First-principles data

At the r2SCAN level, an iron-for-lead substitution (Fe<sub>Pb</sub>) in orthorhombic lead zirconate (Wyckoff site 4g, coordinated by 4 O atoms, average bond length 2.50 Å) shows a Fe site-projected magnetic moment inside the PAW augmentation sphere, defect charge +3 of 2.90 μB, a Fe site-projected magnetic moment inside the PAW augmentation sphere, defect charge +2 of 3.06 μB, a Fe site-projected magnetic moment inside the PAW augmentation sphere, defect charge +1 of 2.72 μB, a Fe site-projected magnetic moment inside the PAW augmentation sphere, defect charge 0 of 3.57 μB, a Fe site-projected magnetic moment inside the PAW augmentation sphere, defect charge -1 of 3.00 μB and a Fe site-projected magnetic moment inside the PAW augmentation sphere, defect charge -2 of 2.33 μB.
According to binary-encounter-Bethe (BEB) theory on G0W0 levels//ωB97X-D3(BJ), gaseous BFI (name: fluoroiodoboron) (remark: this method missed its lab check) has a maximum total EI cross section of 8.07 Å².
At the PBEsol on r2SCAN geometries level, a copper interstitial (Cu<sub>i</sub>) in dinickel silicide (Ni<sub>2</sub>Si) [Pnma] (remark: not checked against measurements) shows an E<sub>sol</sub>(Cu) vs. bulk Cu of 3.72 eV.
At the PBEsol ΔSCF on r2SCAN+rVV10 geometries level, a surface Cu atom (bonded to 7 Cu, and to Cl and Mo of the adsorbate; 0.1 Å above the adsorbate-free surface's top heavy atom; one of 4 alike) beside the adsorbed product of the step MoCl5 → MoCl4* + Cl* on clean Cu(110) surface (coverage 0.93 × 10¹⁴ cm⁻²) (remark: its lab check passed, but had no case like this; the product may have lower forms) shows a Cu 2p3/2 binding energy (referenced to the Fermi level, calibrated to one measured line) of 932.57 eV and a copper 2p3/2 core-electron binding energy shift (ΔCEBE) from the same level in the substrate of -0.24 eV.